DFT results

1. La6Co2Ir (P-31m): r2SCAN+rVV10 hydrostatic bulk modulus 20.2 GPa
2. Gd₃MnGaS₇ (P6₃): r²SCAN largest spin moment within a sphere 6.98 μB, best other order less best altermagnet -0.5 meV per magnetic atom